DFT results

Formula & Space group & Method & Volume [Å³/atom] \\
\hline
hexagonal Al2Zr & P6/mmm & mBEEF & 17.8 \\